{"formula": "Sc2GeS4", "sg": "Pnma", "xc": "r2SCAN meta-GGA", "mass per unit volume [g cm⁻³]": 3.25}
{"formula": "Pd4Zn3In", "sg": "R-3m", "xc": "r2SCAN meta-GGA", "remark": "elastically unstable", "mass per unit volume [g cm⁻³]": 10.3}
{"formula": "C4H10CoKN2O7", "sg": "P2/c", "xc": "r²SCAN+U+rVV10", "mass per unit volume [g cm⁻³]": 2.06}
{"formula": "Y3Co7Ni2", "sg": "R-3m", "xc": "r2SCAN meta-GGA", "mass per unit volume [g cm⁻³]": 7.61}
{"formula": "MgTaRh2", "sg": "P4/mmm", "xc": "r2SCAN meta-GGA", "remark": "elastically unstable", "mass per unit volume [g cm⁻³]": 10.9}
{"formula": "NiPdPt6", "sg": "P4/mmm", "xc": "r2SCAN meta-GGA", "mass per unit volume [g cm⁻³]": 18.8}
{"formula": "NbC2H6SeCl5", "sg": "Cmc21", "xc": "r²SCAN+rVV10", "mass per unit volume [g cm⁻³]": 2.48}
{"formula": "Y6CoGa2", "sg": "P-62m", "xc": "r2SCAN meta-GGA", "mass per unit volume [g cm⁻³]": 5.25}
{"formula": "LaCuF5", "sg": "C2/c", "xc": "r2SCAN meta-GGA", "mass per unit volume [g cm⁻³]": 4.37}
{"formula": "CoGaF5", "sg": "C2/c", "xc": "r²SCAN+U", "remark": "elastically unstable", "mass per unit volume [g cm⁻³]": 4.39}
{"formula": "YCo4Ga8", "sg": "I4/mmm", "xc": "r2SCAN meta-GGA", "mass per unit volume [g cm⁻³]": 7.94}
{"formula": "C20H30Br2Th", "sg": "Fmm2", "xc": "r²SCAN+rVV10", "mass per unit volume [g cm⁻³]": 2.10}
{"formula": "Ba2MgAu4In3", "sg": "P-4m2", "xc": "r2SCAN meta-GGA", "mass per unit volume [g cm⁻³]": 9.07}
{"formula": "CaP3", "sg": "C2/m", "xc": "r2SCAN meta-GGA", "remark": "elastically unstable", "mass per unit volume [g cm⁻³]": 2.72}
{"formula": "CaRuO3", "sg": "P6322", "xc": "r2SCAN meta-GGA", "mass per unit volume [g cm⁻³]": 4.71}
{"formula": "La2Pd3GaSn4", "sg": "P-4m2", "xc": "r2SCAN meta-GGA", "mass per unit volume [g cm⁻³]": 8.26}